We ran SevenNet-0+D3(BJ) (machine-learned potential) on RbLiMg3O4 (Cm) (remark: without LO-TO splitting) and found that its highest-frequency Γ mode without LO–TO splitting is 605 1/cm.